compound & symmetry & system & method & result \\
\hline
hexagonal MgLaCu2 intermetallic & P63/mmc, hexagonal & (10-10)-oriented surface, 4.0 Å thick film & r²SCAN & mean NN distance 2.609 angstrom; film thickness measured between the outermost atomic centers 3.016 angstrom; min. internuclear distance 2.534 angstrom \\
Fe3RhPd2 & Cmmm & (100) surface, 7.5 Å film & GGA-PBEsol & mean NN distance 2.558 angstrom; film thickness measured between the outermost atomic centers 5.777 angstrom; min. internuclear distance 2.488 angstrom \\
rock salt tin telluride (11-20) & - & 4.4 Å thick film & GGA-PBEsol & mean NN distance 2.934 angstrom; film thickness measured between the outermost atomic centers 2.203 angstrom; min. internuclear distance 2.934 angstrom \\
Co3Ni & R-3m & (11-20) surface, 3.7 Å film & r²SCAN & mean NN distance 2.281 angstrom; film thickness measured between the outermost atomic centers 2.276 angstrom; min. internuclear distance 2.202 angstrom \\
monoclinic TaMoS3Se & Cm, monoclinic & two-dimensional (2D) nanosheet, 2-layer slab & r2SCAN+D3(BJ) & mean NN distance 2.445 angstrom; geometric thickness (center to center of the outermost atoms) 9.389 angstrom; average layer spacing d_avg 6.141 angstrom \\
cubic tantalum germanide TaGe (001) & P213, cubic & 5.1 Å thick film & r²SCAN & mean NN distance 2.633 angstrom; film thickness measured between the outermost atomic centers 3.619 angstrom; min. internuclear distance 2.603 angstrom \\
CaPt2Ga2 intermetallic & - & (100)-oriented slab, thickness t ≈ 8 Å (ordered-cell indices), Eu substitution at the outermost Ca sites & GGA-PBEsol & mean NN distance 2.614 angstrom; geometric thickness (center to center of the outermost atoms) 6.256 angstrom; substituent–host nearest-neighbor distance in the film 3.048 angstrom \\
monoclinic Pd4CuIn intermetallic & C2/m, monoclinic & (110)-oriented surface, 10.4 Å thick film & r²SCAN & mean NN distance 2.663 angstrom; film thickness measured between the outermost atomic centers 9.102 angstrom; min. internuclear distance 2.625 angstrom \\